DFT results

Q: What does LDA give for the P21/c monoclinic phase of ZrO2 with Sr dopants on 6.25% of cation sites and Ta co-dopants on 12.5% (zero stress, one Zr26Ta4Sr2O64 special quasirandom structure (SQS)) (remark: not checked against measurements)?
A: The computed band-gap energy (counting any defect levels) is 3.43 eV.

Q: What does HSE06 give for the O–F complex (O(i)–F(i)) in Si (total spin moment of 0 μB in the +1 charge state and 1 μB in the 0 charge state) (remark: one charge is never the lowest (negative U); such values missed their lab check)?
A: The Franck–Condon relaxation energy in charge state +1 after a vertical transition from charge state 0 is 0.54 eV, the S_HR in charge state +1, from the geometry of charge state 0 is 14, the effective mode energy in charge state +1, one-dimensional +1/0 configuration coordinate is 40 meV, the effective mode energy in charge state 0, one-dimensional +1/0 configuration coordinate is 20 meV and the spectral width of the emission at T = 0 K (h⁺ capture, initial q = 0) is 0.20 eV.

Q: What does r2SCAN molecular dynamics give for the recoil ejection of SiHCl from the surface of (100)-oriented Si0.5Ge0.5 (2×1 reconstruction, starting termination of one H per dimer atom, subsequent HCl uptake of 3.3 nm⁻²) (1.22 nm² cell, 0 K, initial velocity along the outward normal given to the whole SiHCl unit, which is anchored by 2 Si-Ge bonds and whose Si sits 3.49 Å below the top atom) (remark: not checked against measurements; may be off, as the trajectory didn't conserve energy well; the threshold for a recoil of one of its atoms alone could be quite different)?
A: The critical recoil energy is 5.80 eV and the minimum recoil energy for ejection over the removal energy at frozen geometry is 1.44.

Q: What does r2SCAN+rVV10 give for Zr in place of Al at the 180° domain wall on (21-30) in wurtzite AlN (an IDB* with a kink every 2½ cells, whose step moves those kinks, charge +1, one defect per 123 Å² of wall) (remark: not checked against measurements)?
A: The ΔE‡ for motion of the undefected domain wall, same area of wall is 1.518 eV.

Task: estimate the RPBE result for an isolated Ta adatom at the B-type step (triangular microfacet) on Al(111) (remark: the adatom is metastable, as it's lower once it enters or rearranges the surface; the adatom is partly embedded, or the surface buckles under it).
Answer: energy change on moving from the terrace to the foot of the step -1.547 eV

Q: What does rev-vdW-DF2 give for Ni/Si-terminated NiSi(010) with O at the transition state for inward diffusion (axes b < a < c, the most weakly bound atom of an adsorbed layer of 10.4 O atoms/nm² (6 per cell), with the others left on the surface, between its most stable site on the surface and that up to 2.15 Å deep) (remark: a whole plane shifted sideways, so it may depend on the slab's size)?
A: The ν_⊥(O) (lower of two modes perpendicular to the path, fixed host) is 316 cm-1 and the O vibrational frequency (higher of two transverse modes, frozen lattice) is 679 cm-1.

Task: estimate the r2SCAN-D4//ωB97X-D3(BJ) result for the gas-phase silylation Ir(Me-amd)(CO)2 + Si2H6 → Ir(SiH3)(CO)2 + SiH3N(C(CH3)(NCH3))(CH3) (Me-amd: N,N'-dimethylacetamidinate) (remark: not checked against measurements).
Answer: TS enthalpy at 298 K relative to separated reactants (singlet pathway, step 1 of 2) 34.6 kJ/mol

Task: estimate the PBEsol on r2SCAN+rVV10 geometries result for a wurtzite Al0.67Sc0.33N(0001) film sandwiched between Ti-terminated TiN(111) electrodes under short-circuit conditions (8 cation planes thick, ordered alloy with zigzag chains of the rarer cation, rock-salt TiN strained to fit the film, single domain, with Mg in place of all the outermost cations at its top interface, polarized toward the top interface) (remark: not checked against measurements; the electrode is strained by up to 5.6%; an interface reacted).
Answer: E_z in the film (+z along the out-of-plane polarization) 3.1 MV/cm

Task: estimate the r2SCAN ΔSCF result for the Li–Cl complex (LiGa–ClO) in β-Ga2O3 (C2/m, no. 12) (charge -1, on the Ga site with 4 O at 1.84 to 1.87 Å and the O site with 3 Ga at 1.84 to 1.94 Å, atom: Li with 3 O at 1.81 to 1.85 Å and 1 Cl at 2.28 Å, part of the defect) (remark: such values missed their lab check, which had only other elements).
Answer: Li 1s XPS chemical shift vs. Li on the Ga site (q = -2) -0.15 eV, initial-state component of the Li 1s XPS chemical shift, referenced to lithium substituting for gallium in the -2 charge state 0.12 eV and Li 1s XPS shift due to final-state effects (referenced to lithium substituting for gallium in the -2 charge state) -0.27 eV

Q: What does ωB97X-D3(BJ) give for gaseous LaH(iPr)2 (name: hydridodiisopropyllanthanum)?
A: The center–ligand internuclear distance R(La–H) is 2.174 Å, the center–ligand internuclear distance R(La–C) is 2.459 Å, the θ_C-La-C is 122 degrees and the angle C-La-H is 116 degrees.

Task: estimate the HSE06 on r2SCAN geometries result for a Zn atom (bonded to 5 O; 2.45 Å from the defect) at interstitial H (charge -1; as a hydroxyl; nearest metals Zn at 2.4 Å, Zn at 2.5 Å, Zn at 2.5 Å, Zn at 2.5 Å and In at 3.1 Å) in amorphous In-Zn oxide (In:Zn = 1:2) (remark: such values missed their lab check; a learned potential made the glass; it may ionize in a larger cell; metals trap two of the electrons, and in HSE06 such forms are almost never as stable as charge +1; includes a lasting rearrangement of the glass).
Answer: ⁶⁷Zn quadrupole coupling C_Q (eQV_zz/h) 17.6 MHz

Task: estimate the BEEF-vdW on rev-vdW-DF2 geometries result for an ordered monolayer of the phosphonic acid C12H27O3P (R-PO(OH)2 → RPO3* + H2, R = dodecyl) on pristine Pt(111) (remark: not checked against measurements; a small difference, which magnifies errors).
Answer: reaction energy ΔE_r per molecule inserted into the monolayer (from 3.75 to 4.28 molecules/nm², negative if downhill) 0.7 eV and reaction energy ΔE_r per molecule inserted into the monolayer (from 4.28 to 5.00 molecules/nm², negative if downhill) 1.7 eV